Simulation summary

Pd<sub>2</sub>PtZn<sub>5</sub> intermetallic [I4/mmm, no. 139]; r²SCAN (remark: metallic, and in good metals electrons carry most of the heat); bulk over shear modulus 3.13; longitudinal sound speed 4.46 km/s; transverse sound speed 2.11 km/s; mean sound speed 2.37 km/s; Debye temperature 293 K; minimum lattice thermal conductivity 0.83 W/(m K)
MgSb<sub>2</sub>Se<sub>4</sub> [C2/m, no. 12]; r2SCAN+rVV10; bulk over shear modulus 2.11; longitudinal sound speed 2.56 km/s; transverse sound speed 1.38 km/s; mean sound speed 1.54 km/s; Debye temperature 150 K; minimum lattice thermal conductivity 0.32 W/(m K)
Zr4IrPd [Cmmm]; r²SCAN (remark: metallic, and in good metals electrons carry most of the heat); bulk over shear modulus 2.54; longitudinal sound speed 4.84 km/s; transverse sound speed 2.46 km/s; mean sound speed 2.75 km/s; Debye temperature 304 K; minimum lattice thermal conductivity 0.75 W/(m K)
yttrium chromium sulfide YCr<sub>6</sub>S<sub>8</sub> [R-3, no. 148]; r²SCAN; bulk over shear modulus 1.93; longitudinal sound speed 5.33 km/s; transverse sound speed 2.95 km/s; mean sound speed 3.29 km/s; Debye temperature 374 K; minimum lattice thermal conductivity 0.91 W/(m K)
Gd5Bi3 [P63/mcm]; r2SCAN+rVV10 (remark: metallic, and in good metals electrons carry most of the heat); bulk over shear modulus 2.00; longitudinal sound speed 3.18 km/s; transverse sound speed 1.75 km/s; mean sound speed 1.95 km/s; Debye temperature 187 K; minimum lattice thermal conductivity 0.39 W/(m K)
Pr<sub>2</sub>Bi intermetallic [I4/mmm, no. 139]; r2SCAN+rVV10 (remark: metallic, and in good metals electrons carry most of the heat); bulk over shear modulus 1.81; longitudinal sound speed 3.44 km/s; transverse sound speed 1.94 km/s; mean sound speed 2.16 km/s; Debye temperature 201 K; minimum lattice thermal conductivity 0.40 W/(m K)
YPt<sub>3</sub>Sn intermetallic [I4mm, no. 107]; r²SCAN (remark: metallic, and in good metals electrons carry most of the heat); bulk over shear modulus 2.71; longitudinal sound speed 3.70 km/s; transverse sound speed 1.84 km/s; mean sound speed 2.07 km/s; Debye temperature 226 K; minimum lattice thermal conductivity 0.55 W/(m K)
olivine-type Mg<sub>2</sub>SiS<sub>4</sub>; r²SCAN; bulk over shear modulus 1.79; longitudinal sound speed 6.56 km/s; transverse sound speed 3.71 km/s; mean sound speed 4.13 km/s; Debye temperature 453 K; minimum lattice thermal conductivity 1.1 W/(m K)
Pd2InGa5 [Immm]; r²SCAN (remark: metallic, and in good metals electrons carry most of the heat); bulk over shear modulus 5.00; longitudinal sound speed 3.80 km/s; transverse sound speed 1.51 km/s; mean sound speed 1.71 km/s; Debye temperature 196 K; minimum lattice thermal conductivity 0.56 W/(m K)
HfIrAl<sub>5</sub> intermetallic [P4/mmm, no. 123]; r²SCAN (remark: metallic, and in good metals electrons carry most of the heat); bulk over shear modulus 1.70; longitudinal sound speed 5.70 km/s; transverse sound speed 3.27 km/s; mean sound speed 3.64 km/s; Debye temperature 423 K; minimum lattice thermal conductivity 1.0 W/(m K)
V<sub>2</sub>RhIr<sub>3</sub> intermetallic [Cmmm, no. 65]; r²SCAN (remark: metallic, and in good metals electrons carry most of the heat); bulk over shear modulus 1.92; longitudinal sound speed 5.75 km/s; transverse sound speed 3.19 km/s; mean sound speed 3.55 km/s; Debye temperature 442 K; minimum lattice thermal conductivity 1.2 W/(m K)
Ca<sub>2</sub>NiTe<sub>4</sub>O<sub>10</sub>Cl<sub>2</sub> [P-1, no. 2]; r2SCAN+U; bulk over shear modulus 2.05; longitudinal sound speed 4.21 km/s; transverse sound speed 2.29 km/s; mean sound speed 2.55 km/s; Debye temperature 298 K; minimum lattice thermal conductivity 0.75 W/(m K)
CaPt<sub>4</sub>Bi<sub>12</sub> intermetallic [Im-3, no. 204]; r2SCAN+rVV10 (remark: metallic, and in good metals electrons carry most of the heat); bulk over shear modulus 4.25; longitudinal sound speed 2.97 km/s; transverse sound speed 1.26 km/s; mean sound speed 1.42 km/s; Debye temperature 138 K; minimum lattice thermal conductivity 0.33 W/(m K)
Ba<sub>2</sub>TeSe [Pmmn, no. 59]; r2SCAN+rVV10; bulk over shear modulus 1.73; longitudinal sound speed 3.55 km/s; transverse sound speed 2.03 km/s; mean sound speed 2.26 km/s; Debye temperature 197 K; minimum lattice thermal conductivity 0.36 W/(m K)
ScB<sub>3</sub>O<sub>6</sub> [C2, no. 5]; r²SCAN; bulk over shear modulus 3.09; longitudinal sound speed 6.74 km/s; transverse sound speed 3.20 km/s; mean sound speed 3.61 km/s; Debye temperature 476 K; minimum lattice thermal conductivity 1.4 W/(m K)
yttrium silver aluminum sulfide Y<sub>3</sub>Ag<sub>4</sub>AlS<sub>8</sub> [C2/m, no. 12]; r2SCAN+rVV10; bulk over shear modulus 3.00; longitudinal sound speed 4.16 km/s; transverse sound speed 2.00 km/s; mean sound speed 2.24 km/s; Debye temperature 244 K; minimum lattice thermal conductivity 0.60 W/(m K)